CuAl$_2$(SeO$_3$)$_4$ (P2$_1$/c) was studied in r2SCAN+U+rVV10, where its atomic volume equals 13.0 A^3/atom. C$_{15}$H$_{16}$N$_2$O$_5$ (P2$_1$) was studied in r2SCAN+rVV10, where its atomic volume equals 9.0 A^3/atom.